Computed values

When O on C's site next to a vacancy of Si in 3C-SiC (space group F-43m) (3C polytype, charge 0, spin 1, about C3v symmetry, nucleus: C with 4 Si at 1.88 to 1.91 Å, 2.98 Å from the atom with the most spin, mean of 3 alike) is calculated with hybrid DFT (HSE06), the carbon-13 contact hyperfine coupling is 5.49 MHz, the ¹³C anisotropic hyperfine parameter b (A∥ = a + 2b) is 1.39 MHz, the spin density integrated over the atom's Voronoi cell is 0.024 electrons, the atomic s spin population ρs (PAW sphere) is 0.002 electrons and the site-projected net spin of p character (PAW sphere) is 0.013 electrons.

We ran r²SCAN on HSE06 geometries on the C(O) defect in m-hafnium dioxide (charge -1, spin 1/2, on the O site with 4 Hf at a mean 2.20 Å, about C1 symmetry, nucleus: C with 4 Hf at 2.15 to 2.27 Å, part of the defect and with the most spin) (remark: this charge is never the stable one; in a test radical the isotropic part was over 25% off the all-electron value) and found that its carbon-13 contact hyperfine coupling is 72.3 MHz and its ¹³C anisotropic hyperfine parameter b (A∥ = a + 2b) is 59.7 MHz.

When the C(i) defect in cubic diamond (carbon) (charge -1, spin 1/2, about C2v symmetry, nucleus: C with 4 C at 1.56 to 1.58 Å, 2.56 Å from the atom with the most spin, mean of 2 alike) is calculated with r²SCAN on HSE06 geometries (remark: in a test radical the isotropic part was over 25% off the all-electron value), the carbon-13 contact hyperfine coupling is 10.5 MHz and the ¹³C anisotropic hyperfine parameter b (A∥ = a + 2b) is 0.87 MHz.

We ran PBEsol on HSE06 geometries on the Al(Si)-C(i) complex in diamond cubic silicon (charge 0, spin 1/2, about C2v symmetry, nucleus: C with 2 Si at 1.82 Å and 1 Al at 1.88 Å, part of the defect and with the most spin) and found that its carbon-13 contact hyperfine coupling is 31.3 MHz, its ¹³C anisotropic hyperfine parameter b (A∥ = a + 2b) is 33.0 MHz and its spin density integrated over the atom's Voronoi cell is 0.391 electrons.